DFT results

With r²SCAN with semicore states, we obtain for an In atom (bonded to 5 O at 1.99 to 2.37 Å) in low-density a-InGaZnO4 (ρ = 4.75 g/cm³) (quenched sample no. 4, free of defects) (remark: such values missed their lab check, which had only other elements; a learned potential made the glass) a ¹¹⁵In C_Q of -257 MHz.